Calculated properties

* Ca₂Pt₆P (C2/m): r²SCAN density of states at the Fermi level 0.40 per eV per atom
* Zn2MnAl3S8 (R-3m): r²SCAN density of states at the Fermi level 0.16 per eV per atom
* LaYMgIn (F4̄3m): r²SCAN density of states at the Fermi level 0.71 per eV per atom
* MgPd₆Ga (Cmmm): r²SCAN density of states at the Fermi level 0.56 per eV per atom
* Fe₄Co₂GeSi (P4̄m2): r²SCAN density of states at the Fermi level 0.65 per eV per atom
* MgRh₃Zn₄ (P4/mmm): r²SCAN density of states at the Fermi level 0.25 per eV per atom
* Co₃Ir (P6̄m2): r²SCAN density of states at the Fermi level 0.82 per eV per atom
* VCr₃Al₂ (P4mm): r²SCAN density of states at the Fermi level 0.46 per eV per atom
* Pd₃Au₂Zn (Cmmm): r²SCAN density of states at the Fermi level 0.19 per eV per atom
* NiAu₂Zn (P4mm): r²SCAN density of states at the Fermi level 0.42 per eV per atom
* La₂SnSi₂ (Cmmm): r²SCAN density of states at the Fermi level 0.55 per eV per atom
* YMgAu2Ga2 (P-3m1): r²SCAN density of states at the Fermi level 0.44 per eV per atom
* Y₂RhIr (Fm3̄m): r²SCAN density of states at the Fermi level 0.35 per eV per atom
* Ca3In3Ga (C2/m): r²SCAN density of states at the Fermi level 0.42 per eV per atom
* PdAu2O4 (P4/ncc): r²SCAN density of states at the Fermi level 0.096 per eV per atom
* Y₄CI₅ (C2/m): r2SCAN+rVV10 density of states at the Fermi level 0.44 per eV per atom